DFT results

Pt [Fm-3m] / WC / mean density of states in a window of roughly ±0.2 eV centred on EF 1.801 states/eV per atom / average Fermi velocity 4.281 10⁵ m/s / unscreened plasma energy averaged over polarisation directions 8.761 eV / directionally averaged resistivity–mean free path product 3.491 10⁻¹⁶ Ω m²; vs experiment: plasma energy = 5.15 eV (fcc, optical)
Cu2MoRu [P4/mmm, No. 123] / DFT-PBE / mean density of states in a window of roughly ±0.2 eV centred on EF 0.775 states/eV per atom / average Fermi velocity 3.423 10⁵ m/s
CsCl-type RuGa / DFT-PBEsol / mean density of states in a window of roughly ±0.2 eV centred on EF 0.888 states/eV per atom / average Fermi velocity 4.823 10⁵ m/s / VRH shear modulus G 103.3 GPa / Hill Young's modulus EH 269.1 GPa / elastic tensor component C11 330.7 GPa / elastic tensor component C12 175.3 GPa
epsilon-TiH2 [I4/mmm] / DFT (r2SCAN) / mean density of states in a window of roughly ±0.2 eV centred on EF 0.332 states/eV per atom / average Fermi velocity 2.672 10⁵ m/s / energy difference ΔE with respect to the fluorite structure -4.15 meV atom⁻¹
B2 ScCu, fixed ScPt cell / DFT-PBEsol / mean density of states in a window of roughly ±0.2 eV centred on EF 0.689 states/eV per atom / unscreened plasma energy averaged over polarisation directions 5.094 eV / directionally averaged resistivity–mean free path product 9.908 10⁻¹⁶ Ω m²
Hf2Pd [I4/mmm] / DFT-PBE / mean density of states in a window of roughly ±0.2 eV centred on EF 0.659 states/eV per atom / average Fermi velocity 4.468 10⁵ m/s
La2C [R-3m] / LDA (VWN) / mean density of states in a window of roughly ±0.2 eV centred on EF 0.707 states/eV per atom / average Fermi velocity 3.991 10⁵ m/s
B2 CoGa [Pm-3m] / DFT (r2SCAN) / mean density of states in a window of roughly ±0.2 eV centred on EF 0.530 states/eV per atom / average Fermi velocity 2.774 10⁵ m/s / VRH shear modulus G 83.32 GPa / Hill Young's modulus EH 219.8 GPa / elastic tensor component C11 263.3 GPa / elastic tensor component C12 172.4 GPa
L10 AuCu, at 3 GPa / DFT (r2SCAN) / mean density of states in a window of roughly ±0.2 eV centred on EF 0.289 states/eV per atom / average Fermi velocity 11.74 10⁵ m/s
fcc Cu / DFT-PBEsol / mean density of states in a window of roughly ±0.2 eV centred on EF 0.297 states/eV per atom / average Fermi velocity 10.96 10⁵ m/s / VRH shear modulus G 58.58 GPa / Hill Young's modulus EH 157.1 GPa / elastic tensor component C11 204.4 GPa / elastic tensor component C12 144.6 GPa; vs experiment: shear modulus = 48 GPa (polycrystal, 293 K), Young's modulus = 130 GPa (fcc), C11 = 168 GPa (single crystal, 300 K), C12 = 123 GPa (fcc, single crystal, 298 K)
Ti2AlN [P6_3/mmc, No. 194] / DFT (r2SCAN) / mean density of states in a window of roughly ±0.2 eV centred on EF 0.453 states/eV per atom
Ca3GeN [Pm-3m] / DFT (r2SCAN) / mean density of states in a window of roughly ±0.2 eV centred on EF 0.717 states/eV per atom